1. TlInTiF6 (Cm, monoclinic): PBEsol lowest q = 0 optical phonon frequency ν_opt (minus sign if imaginary) 32.09 1/cm
2. magnesium gallium selenide (MgGa2Se4) (P-42m, tetragonal): PBEsol formation enthalpy -0.74 eV/atom
3. Sc3FeC4(010) surface (Immm, orthorhombic), 4.3 Å thick: PBEsol surface energy per unit area 2.55 J/m²
4. CaAg2GaS4(100) surface (I-42m, tetragonal), 6.8 Å thick: HISS calculated band-gap energy 0.00 eV